Formula & Space group & Method & Remark & Formation energy from the elements [eV/atom] \\
\hline
orthorhombic TaCu & Pnma & r2SCAN+SOC & - & 0.18 \\
orthorhombic PdAg & Pmmn & LDA & - & -0.03 \\
cubic Ag8B3C & Pm-3m & r2SCAN+rVV10 & doubtful: it includes the strain energy of another functional's geometry & 0.98 \\
orthorhombic KRbAsOF5 & Imm2 & LDA & - & -2.48 \\
cubic NaBa4B3N6 & Im-3m & rVV10 & - & -1.13 \\
Ta3Fe & P4/mmm & PET-OMat-S (machine-learned potential) & - & -0.07 \\
rhombohedral Cd4MgSeTe4 & R3m & PBEsol+D3(BJ) & doubtful: it includes the strain energy of another functional's geometry & -0.38 \\
vacancy-ordered double perovskite cesium tellurium iodide & - & PET-MAD-S 1.6 (machine-learned potential) & - & -1.12 \\
monoclinic MoTeS4 & P2/m & optB88-vdW & doubtful: it includes the strain energy of another functional's geometry & -0.32 \\
tetragonal Hg2SnSiAs4 & I-4 & r²SCAN & - & -0.05 \\
cubic ScCo3B & Pm-3m & MACE-MPA-0 (machine-learned potential) & - & -0.37 \\
orthorhombic TaNb2AsP2 & Imm2 & rSCAN & doubtful: it includes the strain energy of another functional's geometry & -0.97 \\